According to PET-OMat-S (machine-learned potential), Ti4Si2CdSb5 (space group C2) (closely spaced dopants) has a pairwise interaction energy ΔE_int (positive = repulsive) of 0.127 eV.
According to PBEsol, substitutional In on the Ge site in ScZn2Ge (space group P4/mmm) (on 1 of 8 sublattice sites) has a substitutional energy of 0.55 eV.
At the MS2 level, InAl4P2As3 (space group Imm2) (remark: doubtful: it includes the strain energy of another functional's geometry) shows an enthalpy of formation of -0.56 eV atom⁻¹.
At the HSE06 level, a film with its surfaces parallel to the (10-10) planes of Nb2RuAl3 (about 13 Å thick, orientation given in the ordered crystal's axes, with germanium in place of the outermost aluminum) shows a density of electronic states g(E) within roughly 0.2 eV on either side of the Fermi level of 0.469 states/eV per atom.
At the SCAN level, Se substituting for Zn in ilmenite-type ZnTiO3 (space group R-3) (1 in 8) (remark: doubtful: it includes the strain energy of another functional's geometry) shows a substitutional energy of 4.91 eV.
At the r2SCAN level, substitutional Cd on the Al site in Rh2O3(II)-type Al2O3 (on 1 of 16 sublattice sites) shows a theoretical largest spacing between adjacent energy levels near the Fermi level of 5.315 eV and a theoretical E_gap (HOMO-LUMO) of 0.109 eV. In the lab, undoped Al2O3 (hR10, R-3c) shows a band gap of 8.7 eV (ceramic, >99% purity).
At the r²SCAN+D3(BJ) level, a neutral vacant Se site (site 4 of 4) in Pt5Se8Te2 (space group P-3m1) (45 atoms per supercell) shows an average outward relaxation of the first-neighbor shell around the defect of 0.000 angstrom and a largest displacement of a host atom of 0.145 angstrom.
According to HSE12s, Al8Sb3P5 (space group C2) has a theoretical E_gap of 1.22 eV.
At the optB88-vdW level, the (101) surface of Sc2HfP2 (space group P4/mbm) (12.7 Å film) (remark: doubtful: it includes the strain energy of another functional's geometry) shows a surface formation energy of 1.98 J m-2.
According to r2SCAN, InGaAl2P4 (space group I-42m) has a volume of 21.6 A^3/atom.
At the TPSS level, Mo3Te2Se4 (space group Cm) (remark: doubtful) shows a me* of 0.58 m_0.
According to optB88-vdW, W3ReSSe7 (space group P1) (remark: doubtful: the cell's symmetry or starting geometry may have kept it from a lower structure) has a density of electronic states g(E) within roughly 0.4 eV on either side of the Fermi level of 0.212 states/eV per atom.
At the r2SCAN level, the (010) surface plane of LaCoC2 (space group Cc) (13.5 Å thick) shows a surface formation energy of 1.35 J m-2.
According to HSE06, the (001) surface plane of NbCuTe2 (space group P21/m) (13.8 Å thick) has a theoretical E_gap of 0.00 eV.
According to HSE06, the (001) surface plane of scheelite-type KTcO4 (6.3 Å thick) has an ionization energy of 8.69 eV.
According to HSE06, the (010) surface plane of GeS2 (space group Fdd2) (15.0 Å thick) has an ionization energy of 6.99 eV.